optB86b-vdW gives a bilayer of α-In2Se3-type In2S3 (fourfold side up) on α-In2Se3-type In2S3 (fourfold side down) in AbBcA CaBbC stacking (sites lettered from the bottom, anions in capitals) (remark: not checked against measurements; sensitive to the choice of valence shells) an energy relative to AbBcA BcAaB stacking of 7.97 meV per unit cell and a vertical distance between the nearest atomic planes of adjacent layers of 2.938 angstrom.